Computed values

Crystal	Symmetry	Functional	V/N [Å³/atom]
Ag2InGaTe4	I-4	LDA	30
ThCr2Si2-type BaRh₂As₂	-	r2SCAN	21